* reduced-density amorphous InGaZnO4 (ρ = 5.53 g cm⁻³), O atom (bonded to 3 In and 1 Zn; 2.76 Å from the defect) at an O vacancy (charge 0; the missing O was bonded to 3 In; nearest metals In at 1.8 Å, In at 2.3 Å, In at 2.3 Å, Ga at 3.6 Å and Zn at 3.6 Å): HSE06 on r²SCAN geometries (remark: such values missed their lab check; a learned potential made the glass) quadrupole coupling C_Q of ¹⁷O 3.36 MHz